When an interstitial Mo atom (Mo_i) in zincblende GaAs (net spin 1 μB at charge +1 and 0 μB at charge 0) is calculated with HSE06 + one-dimensional multiphonon theory (remark: other routes probably dominate; such values missed their lab check badly, and real capture can be far faster), the electron capture cross section by direct multiphonon emission at 300 K for the defect in charge state +1 is 5.2e-18 cm², the electron capture cross section by direct multiphonon emission at 150 K for the defect in charge state +1 is 3e-19 cm², the electron capture cross section by direct multiphonon emission at 450 K for the defect in charge state +1 is 2.7e-17 cm², the C_n (300 K, direct multiphonon capture, defect charge q = +1 before capture) is 2.5e-10 cm³/s and the E_a of the electron capture cross section around 300 K, defect initially in charge state +1 is 0.11 eV. When the reactant complex of the gas-phase oxidative addition Ir(C2H4)(acac) + CH3CH2I → Ir(C2H4)(C2H5)(acac)I (singlet; acac: acetylacetonate) is calculated with ωB97M-V//ωB97X-D3(BJ) (remark: not checked against measurements), the H(298 K) − ΣH(free reactants, 298 K) is -133.5 kJ mol⁻¹. We ran r2SCAN ΔSCF on an In atom (neighbours O at 2.07, 2.08, 2.12, 2.19 and 2.28 Å; nearest metal In at 3.18 Å; 2.79 Å from the defect) at interstitial H (charge +1; as a hydroxyl; nearest metals In at 2.4 Å, In at 2.6 Å, Zn at 2.8 Å, In at 2.8 Å and In at 2.8 Å) in amorphous In-Zn oxide (In:Zn = 5:1) (remark: not checked against measurements; a learned potential made the glass; without the cell's charged background, about 0.2 eV higher per unit of positive charge) and found that its In 3d chemical shift in binding energy, referenced to the average of all In sites in the defect-free film is 0.34 eV. When the reaction WF4* → WF3* + F* (further dissociation; following WF6 → WF5* + F* and then WF5* → WF4* + F*; the grafted W is bonded to four W of the surface) on bare W(110) (1.13 nm² cell) is calculated with transition-state theory on rev-vdW-DF2//r2SCAN+rVV10 (remark: not checked against measurements), the log10[k(100 °C)/s⁻¹] is 3.9, the log10[k(200 °C)/s⁻¹] is 5.8, the log10[k(300 °C)/s⁻¹] is 7.1 and the log10[k(400 °C)/s⁻¹] is 7.9. When the band of the rock of NH2 bonded to two Hf (2 modes per cell) at the reacting site before the step N-H* + MoO2Cl2 → N-MoO2Cl* + HCl on aminated monoclinic HfO2(001), with 3.8 bridging NH2 and 3.8 bridging OH per nm² (1.1 nm² cell) is calculated with DFT-PBEsol (remark: such values missed their lab check in r2SCAN+rVV10), the harmonic band position averaged over modes with intensities as weights is 561 1/cm. We ran BEEF-vdW on rev-vdW-DF2 geometries on an ordered monolayer of the carboxylic acid C7H6O2 (R-COOH → RCOO* + ½ H2, R = phenyl) on bare Rh(111) surface (3.22 molecules per nm², 1 per cell) (remark: this kind of calculation missed its lab check; such changes were mostly too negative) and found that its work function difference (coated minus uncoated) is -1.39 eV. When an O atom (neighbours In at 2.05 Å (which has 5 O), In at 2.07 Å (6 O), In at 2.12 Å (5 O)) in amorphous In-Ga-Zn-O (In:Ga:Zn = 10:1:1) (defect-free, quenched sample 5) is calculated with r2SCAN ΔSCF (remark: not checked against measurements; a learned potential made the glass), the O 1s chemical shift in binding energy, referenced to the average of all O sites in the defect-free film is 0.18 eV. We ran PBEsol on HSE06 geometries on Ir at the Ti position (IrTi) in rutile TiO2 (charge +3, spin 1, about D2h symmetry, nucleus: Ti with 6 O at 1.84 to 2.10 Å, 3.08 Å from the atom with the most spin, mean of 2 alike) (remark: the ground state is unsure) and found that its local spin population from Voronoi analysis is 0.013 electrons. We ran rev-vdW-DF2 on the band of the antisymmetric W-O stretch of O bonded to Ga and W (mixed with the Ga-O stretch of O bonded to Ga and W; one mode per cell) at the reacting site after the step O-H* + O-WF5* → (O)2WF4* + HF (earlier: WF6 binds at O-H and loses F as HF) on a-InGaZnO4 terminated by OH at an areal density of 6.9 nm⁻² (1.2 nm² cell) (remark: one small patch, and a learned potential made the glass; the product may have lower forms) and found that its average bond length for the stretching mode is 1.827 Å. We ran HSE06+D3(BJ) on an O dangling bond (backed by one Al) near the interface of amorphous Al2O3 on monolayer WSe2 (1.2 Å into the amorphous Al2O3 from interface 2) (remark: one site in one model; one charge is only metastable; the defect moves or rebonds away from this site; includes a wider rearrangement of the stack; not converged with the cell's size; this method missed its lab check; includes rebonding) and found that its mass-weighted atomic displacement on charge capture or emission, ΔQ (+1/-1) is 10.0 amu^½ Å. When an O atom (bonded to 3 In and 1 Ga at 1.95 to 2.24 Å) in amorphous indium gallium oxide with an atomic In:Ga ratio of 1:2 (defect-free, quenched sample 3) is calculated with r2SCAN with semicore states (remark: such values missed their lab check; a learned potential made the glass; the sign means little, as η is near 1), the NQCC C_Q for ¹⁷O is 1.19 MHz. We ran transition-state theory on r2SCAN+rVV10 on the reaction Zn-O + H2 → Zn-H + H-O of one molecule with one Zn-O bond in amorphous Zn2SiO4 (at one 1.94 Å bond picked as typical, with the attacked Zn bonded to 4 O, and the leaving O to 1 Si and 2 Zn at angles of 101° and 134° to the bond) (remark: not checked against measurements; a learned potential made the glass; other bonds change too; reducing the cations instead may be far more favourable; no tunnelling or back reaction) and found that its decadic logarithm of the kinetic prefactor in s⁻¹ with the zero-point vibrational term at 25 °C is 13.3, its decadic logarithm of the kinetic prefactor in s⁻¹ with the zero-point vibrational term at 400 °C is 12.8 and its decadic logarithm of the kinetic prefactor in s⁻¹ with the zero-point vibrational term at 900 °C is 12.5.